| compound | symmetry | system | functional | remark | result | observed |
|---|---|---|---|---|---|---|
| Sc4ZrNi5 | P4/mmm, No. 123 | (110) face, 8.8-Å-thick slab | r2SCAN | - | average nearest-neighbour interatomic distance 2.568 Å; film thickness measured between the outermost atomic centers 7.088 Å; min. internuclear distance 2.514 Å | - |
| LuTlS2 | R-3m, No. 166 | - | HSE06 | - | theoretical E_g^dir 3.181 eV | - |
| RbLaS2 | R-3m | (11-20) surface, 4.3 Å film | SCAN+rVV10 | - | CBM depth below vacuum 1.6 eV | - |
| Mg2HfIn | P4/mmm, No. 123 | neutral In on the Mg site, 32 atoms/cell | r²SCAN+D3(BJ) | - | average DOS within approximately ±0.4 eV of the Fermi level 0.391 states/eV per atom | - |
| W7Mo5 | Cmmm, No. 65 | neutral W on the Mo site (site 2 of 3), Mo-rich limit, 24-atom supercell | r²SCAN+SOC | doubtful: it includes the strain energy of another functional's geometry | defect formation enthalpy ΔH_f 0.0 eV | - |
| ordered ZrIn0.5Al0.5 | I4/mmm, No. 139 | - | PBEsol | - | average volume per atom 20 Å³ per atom | - |
| BaCuN | P4_2/mmc, No. 131 | Ag incorporated on the Cu sublattice, substituted fraction x = 1/8 | N12 | - | theoretical HOMO-LUMO gap 0.000 eV | - |
| Sc4RhCo2Zn | R-3m, No. 166 | Pt incorporated on the Rh sublattice, substituted fraction x = 1/4 | r2SCAN | - | substitutional energy -0.8 eV | - |
| Ba2GeO4 | I4/mmm, No. 139 | - | HSE06 | - | formation enthalpy -2.4 eV/atom | - |
| ZnTiNb2O8 | P2, No. 3 | neutral Ti on the Nb site (4-fold site), 24-atom supercell, elemental reference states | r2SCAN | doubtful: the cell's symmetry or starting geometry may have kept it from a lower structure | defect formation enthalpy ΔH_f 1.5 eV | - |
| AuBiAs | P2_13, No. 198 | (001) face, 13.1-Å-thick slab | BLYP | - | WF 4.0 eV | - |
| ordered PbS0.375Se0.5Te0.125 | P4/mmm, No. 123 | Cl incorporated on the Se sublattice (site 2 of 2), substituted fraction x = 1/8 | r2SCAN | doubtful | total spin moment m_s of the cell 0.124 μ_B; highest spin moment of any atom 0.019 μ_B | - |
| CaSn2 | R-3m, No. 166 | (11-20) face, 6.6-Å-thick slab | PBEsol | - | average DOS within approximately ±0.2 eV of the Fermi level 0.853 states/eV per atom | - |
| B2 RuSi | - | - | r²SCAN+D3(BJ)-ATM | - | average DOS within approximately ±0.4 eV of the Fermi level 0.136 states/eV per atom | - |
| InGa2AsSb2 | Pm, No. 6 | neutral Ga vacancy (site 1 of 4), 24-atom supercell, elemental reference states | AM05 | doubtful: it includes the strain energy of another functional's geometry | defect formation enthalpy ΔH_f 1.8 eV | - |
| WO2 | Fm-3m, No. 225 | (110) face, 8.6-Å-thick slab | PBEsol | - | theoretical band gap 0.0 eV | - |
| Hf6NiPd5Ga6 | P3, No. 143 | large pair separation | TM | doubtful: it includes the strain energy of another functional's geometry | binding energy E_b of the defect pair (negative for attraction) -0.017 eV | - |
| Ag2SnSe3 | Cm, No. 8 | neutral Se self-interstitial, 36 atoms/cell | TASK | - | theoretical maximum gap around the Fermi energy 0.794 eV; theoretical HOMO-LUMO gap 0.794 eV | undoped Ag2SnSe3 (phase not stated): band gap 0.81 eV (293 K, photoelectric measurements) |
| AgZn2GaO4 | I-42m, No. 121 | (100) face, 9.6-Å-thick slab | HSE06 | - | theoretical E_g^dir 1.973 eV | - |
| ordered Hf2Ir2CoNiAl0.5Ga1.5 | Fmm2, No. 42 | - | r2SCAN | - | average DOS within approximately ±0.4 eV of the Fermi level 0.415 states/eV per atom; spin polarization around the Fermi energy 26.66 %; highest spin moment of any atom 1.413 μ_B | - |
| BaMgGaSn2 | I-4m2, No. 119 | (100) face, 7.0-Å-thick slab | r2SCAN | - | average DOS within approximately ±0.2 eV of the Fermi level 0.404 states/eV per atom | - |
| LaZnSi | I-4m2, No. 119 | neutral La vacancy (next to 8 Si and 4 Zn), 30 atoms/cell | r2SCAN | - | avg. 1NN radial relaxation around the defect (+ outward, − inward) 0.031 Å; maximum host-atom displacement Δr_max 0.078 Å | - |
| LaPdZnGa2 | I-4m2, No. 119 | (100) face, 6.5-Å-thick slab | HSE06 | - | WF 3.6 eV | - |
| Fe3Pt | R-3m, No. 166 | Pd incorporated on the Pt sublattice, substituted fraction x = 1/8 | r²SCAN+rVV10 | - | average DOS within approximately ±0.4 eV of the Fermi level 0.572 states/eV per atom; spin polarization around the Fermi energy -50.89 %; total spin moment m_s of the cell 73.19 μ_B; highest spin moment of any atom 3.023 μ_B | - |